[HSE06] m-hafnia, pair made of tungsten substituting for hafnium and a vacancy on the hafnium sublattice (remark: the host may rearrange around W_Hf–v_Hf(0); W_Hf–v_Hf can rearrange into a lower defect): metastable E(−/0) - E_VBM = 1.38 eV, metastable E_CBM - E(−/0) = 4.31 eV
[r2SCAN] Co5Ir3 (C2/c, no. 15), neutral vacancy on the iridium sublattice, Wyckoff 4e, x = 0, y = 0.54, z = 0.25, iridium-rich growth conditions: ΔEf = 1.77 eV
[r2SCAN with HSE06 band edges] γ-tellurium dioxide (P212121, no. 19), hydrogen interstitial defect: zero-phonon line for hole capture in charge state -1 = 2.98 eV, relaxation energy for hole capture in charge state -1 = 2.16 eV
[r2SCAN+rVV10 with HSE06 band edges] clausthalite (lead(II) selenide), vacancy on the selenium sublattice, at the allowed chemical potentials that minimize its formation energy (remark: further charges may be stable): formation energy with the Fermi level at midgap = 0.98 eV
[r2SCAN with HSE06 band edges] Be2GeSiAs4 (I-4), Ge vacancy: ZPL position for electron capture by a center of charge +1 = 0.89 eV, E_rel (e⁻ capture at q = +1) = 0.38 eV, avg. phonon energy (e⁻ capture at q = +1) = 27 meV, lower limit on the Huang–Rhys factor for electron capture by a center of charge +1 = 13.8, classical electron capture barrier for charge state +1 = 0.17 eV, emission peak energy for radiative electron capture in charge state +1 = 0.51 eV
[HSE06] Zn0.875Mg0.125TiO3 (R-3, no. 148), random-alloy phase: calculated energy gap = 4.80 eV
[r2SCAN+rVV10] Pt0.857Po0.143S2 (P-3m1, no. 164), random-alloy phase: average Pt–S bond length = 2.40 Å, average Po–S bond length = 2.69 Å
[r2SCAN with HSE06 band edges] Ag2MgSiSe3S (Cm, no. 8), antisite selenium on the sulfur sublattice, at the allowed chemical potentials that minimize its formation energy (remark: Its formation energy is below zero at every Fermi level, so either the crystal takes up this defect in bulk, or a competing phase that would limit it isn't listed): formation energy at the VBM for charge state 0 = -0.13 eV
[r2SCAN with HSE06 band edges] MgZn2Se3 (Cc, no. 9), vacancy on the magnesium sublattice: number of singly occupied orbitals in the -1 charge state = 1, number of singly occupied orbitals in the -2 charge state = 0.00
[HSE06] Sb2Te3 (antimony(III) telluride) (C2/m, no. 12), iodine substituting for tellurium, 4i site at (0.43, 0, 0.14): E(0/+) - E_VBM = 0.52 eV, E_CBM - E(0/+) = 0.00 eV
[HSE06] Sr0.9Ca0.1WO4 (I41/a), random alloy: calculated Eg (with SOC) = 5.98 eV, calculated band gap bowing parameter = 0.11 eV
[r2SCAN] cubic boron arsenide (F-43m, no. 216), pair made of antisite arsenic on the boron sublattice and a hydrogen interstitial defect: E(0/+) - E_VBM = 1.17 eV, E(−/0) - E_VBM = 1.32 eV